monoclinic Ge5 S1 Te4 (Cm), (001) plane strained biaxially by +1.2%; DFT-LDA; electron effective mass 0.23 electron masses
tetragonal Hf1 O8 Ti2 Zr1 (I-4m2); r²SCAN; electron effective mass 1.29 electron masses
PbGeSSe (Pmc21); GGA-PBEsol; electron effective mass 0.22 electron masses
tetragonal Cd3 S1 Se2 (I-4m2); GGA-PBE; electron effective mass 0.08 electron masses
tetragonal B1 In1 N3 Y1 (I4mm); mBJ; electron effective mass 0.41 electron masses
triclinic Ga3 In5 O12 (P1), (001) plane strained biaxially by +1%; GGA-PBE; electron effective mass 0.14 electron masses
rhombohedral Al2 As1 Sb1 (R3m); GGA-PBEsol; electron effective mass 0.10 electron masses
rhombohedral Hf1 O6 Pb2 Ti1 (R3m); DFT-LDA; electron effective mass 1.08 electron masses
Mo1 S7 Te1 W3, two-dimensional (2D) nanosheet, +2.4% equibiaxial in-plane strain; revTPSS; electron effective mass 0.32 electron masses
monoclinic Cu1 I1 Li2 S3 Te1 (Cm), (010) plane strained biaxially by +1%; GGA-PBE; electron effective mass 0.40 electron masses
monoclinic Ga3 In1 N4 (Pm), under uniaxial strain of -2% in the [010] direction; GGA-PBE; electron effective mass 0.11 electron masses
ZrSi5C6 (P3m1); SCAN; electron effective mass 0.76 electron masses
rutile (TiO2); GGA-PBE (remark: doubtful); electron effective mass 0.84 electron masses; vs expt.: TiO2 (anatase, I41/amd): electron mass 1 m_e (approximate)
wurtzite GaN (P6_3mc), under uniaxial strain of +1% in the [11-20] direction; PW91; electron effective mass 0.15 electron masses; vs expt.: unstrained GaN (wurtzite, P63mc): electron mass 0.2 m_e (at band edge)
rhombohedral Mg2 O7 Zn5 (R3m); GGA-PBE; electron effective mass 0.20 electron masses
monoclinic O5 Sb1 Ta1 (Pm); PW91; electron effective mass 0.47 electron masses
monoclinic Ge1 Mg2 N4 Si1 (Pc), under uniaxial strain of +2.4% in the [100] direction; GGA-PBEsol; electron effective mass 0.29 electron masses
monoclinic Ge2 Mg1 N4 Sn1 (Cm), (001) plane strained biaxially by +1.2%; GGA-PBEsol (remark: doubtful: the k-points may have missed a band edge, or a crossing of bands); electron effective mass 0.58 electron masses
monoclinic Mo3 S4 Se4 W1 (Pm), (001) plane strained biaxially by +2%; rev-vdW-DF2; electron effective mass 0.64 electron masses
HgPSe3 (C2/m); vdW-DF-cx (remark: doubtful: the gap is so narrow that the bands may be inverted); electron effective mass 0.13 electron masses
stishovite (SiO2) (P4_2/mnm), +2.25% shear deformation between [001] and [110]; GGA-PBE (remark: doubtful: the differences between the cells may be largely numerical noise or rounding); electron effective mass 0.42 electron masses; vs expt.: SiO2 (amorphous): electron mass 0.5 m_e (film, tunnelling effective mass, thermally grown thin oxide, Fowler-Nordheim tunnelling)
orthorhombic Al2 Mg1 O6 Zr1 (Imm2); PW91 (remark: doubtful); electron effective mass 2.21 electron masses
S3 Sb2, two-dimensional (2D) nanosheet; DFT-LDA; electron effective mass 0.19 electron masses
orthorhombic Cd2 Mg1 Te4 Zn1 (Aem2); GGA-PBE; electron effective mass 0.09 electron masses